{"formula": "Sr₂MgB₂O₆", "sg": "C2/m", "case": "(0 0 1) surface, top layer Sr, then 2 O, from the bulk band edges", "xc": "HSE", "electron affinity [eV]": -1.38}
{"formula": "BaMg₂B₂O₆", "sg": "P1̄", "case": "(0 0 1) surface, top layer a half layer of Ba, then O, from the bulk band edges", "xc": "HSE", "electron affinity [eV]": -0.54}
{"formula": "FeCaF₅", "sg": "P2₁/c", "case": "(1 0 4̄) surface, top layer a half layer of F, then a half layer of CaFeF, a half layer of F and 2 F, from the bulk band edges", "xc": "HSE", "electron affinity [eV]": 3.97}
{"formula": "marcasite-type FeP2", "sg": "Pnnm", "case": "(101) surface, ending in P over Fe, from the bulk band edges", "xc": "HSE", "electron affinity [eV]": 3.93}
{"formula": "Ti₄Sr₃BaO₁₂", "sg": "P4/mmm", "case": "(1 0 0) surface, top layer Ti₄O₈, then BaSr₃O₄, from the bulk band edges", "xc": "HSE", "electron affinity [eV]": 4.06}
{"formula": "ordered Ba₀.₇₅Sr₀.₂₅S", "sg": "P4/mmm", "case": "(1 1 0) surface, top layer Ba₃SrS₄, then Ba₃SrS₄, from the bulk band edges", "xc": "HSE", "electron affinity [eV]": 1.86}
{"formula": "double perovskite NbDyBa₂O₆", "case": "(1 1 1) surface, top layer a half layer of Dy, then BaO₃, from the bulk band edges", "xc": "HSE", "remark": "4f levels left out", "electron affinity [eV]": -0.72}
{"formula": "C₁₆H₁₂MnN₂O₄", "sg": "P1̄", "case": "(0 1 1) surface, top layer NH, then H (out of CH), C, C, 2 C (out of C₂H) and H, from the bulk band edges", "xc": "r²SCAN+rVV10", "electron affinity [eV]": 4.52}
{"formula": "Sc₅Cu₅O₁₃", "sg": "P1", "case": "(2 1 1) surface, top layer O, then O and 2 O, from the bulk band edges", "xc": "HSE", "electron affinity [eV]": 5.51}
{"formula": "MgH₂Se₂O₈", "sg": "P2₁/c", "case": "(0 1 1) surface, top layer O (out of HO), then a half layer of O, Se, H, H (out of HO) and 2 O, from the bulk band edges", "xc": "HSE", "electron affinity [eV]": 4.18}
{"formula": "ZnSr₂Ge₂OS₆", "sg": "P4̄2₁m", "case": "(2 0 1) surface, top layer S, then S, from the bulk band edges", "xc": "r²SCAN", "electron affinity [eV]": 3.80}
{"formula": "Ba₂SiS₄", "sg": "Pnma", "case": "(1 0 1) surface, top layer 2 S, then Ba and S, from the bulk band edges", "xc": "HSE", "electron affinity [eV]": 1.47}